[GGA-PBEsol] GaAlN₂ (space group #166), (112̄0) slab, 8.8 Å slab: electron affinity (EA) = 4.27 eV